Calculated properties

additional C atom in a-W64B20N16, avg. across cells; r2SCAN on a learned potential's geometries (remark: an unconverged hop may be higher; a learned potential made the glass); mean hop length along the easiest endless path: 1.4 Å
amorphous In-Ga-Zn oxide (In:Ga:Zn = 10:1:1), O atom (bonded to 3 In and 1 Zn; 3.23 Å from the defect) at an O vacancy holding one H (charge -1; as H on metal; the missing O was bonded to 4 In; nearest metals In at 2.0 Å, In at 2.5 Å, In at 2.5 Å, Ga at 2.7 Å and In at 3.2 Å); DFT (r2SCAN) (remark: not checked against measurements; a learned potential made the glass; it may ionize in a larger cell; metals trap two of the electrons, and in HSE06 such forms are almost never as stable as charge +1; includes a lasting rearrangement of the glass; without the cell's charged background, about 0.2 eV higher per unit of positive charge; with the core hole its sign may differ); initial-state O 1s binding-energy shift (relative to its element's mean in the defect-free film): 0.06 eV; initial-state O 1s binding-energy shift (relative to the same atom without the defect): 0.09 eV
Re interstitial in a-TaB2, seeded in the largest open-volume sites and relaxed, site-averaged; RPBE on r2SCAN geometries (remark: not checked against measurements; a learned potential made the glass; the glass settled further at some sites); solution energy (against bulk Re): 0.22 eV
surface reaction SiHOCH(CH3)2_ads → SiOCH(CH3)2_ads + H_ads on C54-type TiSi2(131) terminated by both Si and Ti atoms (axis convention a < b < c); optB88-vdW//rev-vdW-DF2 (remark: not checked against measurements); reaction energy (each species adsorbed separately): 0.00 eV
gas-phase ion-pair formation e⁻ + Ni(OH)(dmap) → Ni(dmap)⁺ + OH⁻ + e⁻, dmap: 1-dimethylamino-2-propoxo; B2GP-PLYP-D3(BJ)//ωB97X-D3(BJ) (remark: not checked against measurements); thermochemical threshold energy at 0 K: 8.88 eV
silanol-terminated SiO2(101) in the α-cristobalite structure, αOH = 4.9 OH/nm² (single silanols only), reaction O-Cu(acac)* + H2 → O-CuH* + Hacac (co-reactant's ligand exchange; following O-H* + Cu(acac)2 → O-Cu(acac)* + Hacac; the grafted Cu is bonded to one O of the surface), 1.63 nm² supercell; rev-vdW-DF2//r2SCAN+rVV10 (remark: not checked against measurements); adsorption energy before reaction (negative if bound): 0.03 eV; reaction energy (from the separated reactants to the separated products): 1.43 eV; reaction energy (from the separated reactants to the adsorbed products, before desorption): 0.47 eV; desorption energy of the gaseous product: 0.96 eV
short-circuited Pt(111)/wurtzite Al0.67Sc0.33N(0001)/Pt(111) capacitor, 8 cation planes thick, ordered alloy with zigzag chains of the rarer cation, fcc Pt strained to fit the film, abrupt single-domain model, with 1 N removed and 1 O added for each outermost cation at its top interface, at the top electrode; PBEsol on r2SCAN+rVV10 geometries (remark: the same calculation in r2SCAN+rVV10 missed its lab check; a band edge is near the Fermi level in r2SCAN+rVV10, so carriers may spill into the film; includes any change in the interface's bonding); change in the electron barrier on polarization switching (pointing away from the electrode minus toward it): 1.74 eV
Al(CH3CH(CH2)CH3)3Br adsorbed on Al-terminated D023-ZrAl3(110); optB88-vdW//rev-vdW-DF2 (remark: the same calculation in rev-vdW-DF2 missed its lab check); formation energy (against Al(s), HBr(g), CH4(g) and H2(g)): 4.39 eV